Computed values

DFT-r2SCAN run on Ti₄BN₃ (Pm-3m) finished: D(E) averaged from about 0.2 eV below to about 0.2 eV above E_F = 0.344 states/eV per atom
r2SCAN+rVV10 run on TaNiCu4 (F-43m), on the lattice of TaPtCu4 finished: D(E) averaged from about 0.2 eV below to about 0.2 eV above E_F = 0.615 states/eV per atom